Computed values

Formula, Space group, System, Method, Remark, Result
ScWCr4, F-43m, -, LDA, -, density of states within about 0.4 eV of the Fermi energy 0.795 states/eV per atom
tetragonal Mo2 Pt1 Ti3, "P4/mmm, #123", -, rev-vdW-DF2, -, density of states within about 0.4 eV of the Fermi energy 0.990 states/eV per atom
BaSr2CaZr2Ti2O12, R3m, -, LAK, -, harmonic mean of the directional hole effective masses 1.425 m₀
triclinic Cs3 F6 Y1, "P-1, #2", "Cl(F) defect (site 1 of 3), substitution level 1/18", PBEsol, -, d_avg (doped site to nearest atom) 2.716 Å; relative change in volume per atom 2.338 %
CdHg4SeSTe3, Pm, -, Stillinger-Weber (force field), -, VRH shear modulus G 17.43 GPa; isotropic Young's modulus in the Voigt–Reuss–Hill (VRH) scheme 46.64 GPa; maximum phonon frequency at Γ (simulation cell) 318.9 cm-1; mixing enthalpy with respect to R3m CdHg4Se2Te3 and R3m CdHg4S2Te3 -0.480 meV atom⁻¹; Poisson's ratio (Hill) 0.338; polycrystalline longitudinal elastic wave velocity vl 3.057 km/s
B1 GaN, -, "Na(Ga) defect, substitution level 1/27", HSE06, doubtful: it includes the strain energy of another functional's geometry, substitution energy 3.55 eV
Cd4Hg3S5Se2, Cm, "As substituting for S (site 4 of 5), 1 in 15", PBEsol, -, substitution energy 1.49 eV
tetragonal P1 Pt5 Sn1, "P4/mmm, #123", "Ir(Pt) defect (11-fold site), substitution level 1/20", r2SCAN, -, substitution energy 0.11 eV
rhombohedral Au6 Si1 Sr1, "R-3m, #166", -, BEEF-vdW, doubtful: it includes the strain energy of another functional's geometry, formation enthalpy -0.26 eV/atom
rhombohedral Ag1 B1 Pd2, "R3m, #160", "V(Ag)^0 defect, supercell size: 28 atoms, reference: pure elements", r2SCAN, -, defect formation enthalpy ΔHf 1.15 eV
tetragonal Al7 P1 Sb6, "I-4m2, #119", "V(Al)^0 defect (site 1 of 4), cell size N_atoms = 28", optB88-vdW, -, calculated largest energy gap near the Fermi level 0.508 eV; calculated E_LUMO − E_HOMO 0.000 eV
cubic Mo1 Nb1 Rh1 Ta1, "F-43m, #216", "Mo(Ta)^0 defect, cell size N_atoms = 32", LAK, -, density of states within about 0.4 eV of the Fermi energy 0.788 states/eV per atom